First-principles data

Q: What does DFT-r2SCAN give for Ge2 Ir1 Pt1 Ta1 Ti1 (R3m, rhombohedral)?
A: The lattice thermal conductivity along the most conductive direction at room temperature (BTE, r2SCAN) is 23.12 W/mK.

Task: estimate the DFT-r2SCAN result for SnGeO4 (Cmmm) (temperature: 300).
Answer: lattice thermal conductivity along the most conductive direction at room temperature (BTE, r2SCAN) 37.96 W/mK, direction-averaged phonon thermal conductivity of the isotopically pure crystal at room temperature from the Boltzmann transport equation with r2SCAN 34.30 W/mK, τ_4ph⁻¹/τ_tot⁻¹ for heat-carrying modes (r2SCAN-BTE, T = 300 K) 3.7 %, Λ at κ_cum/κ_L = 0.5 (r2SCAN phonon BTE, 300 K) 66.3 nm, a-axis lattice thermal conductivity at room temperature (r2SCAN, phonon BTE) 34.72 W/mK and b-axis lattice thermal conductivity at room temperature from the Boltzmann transport equation with r2SCAN 26.26 W/mK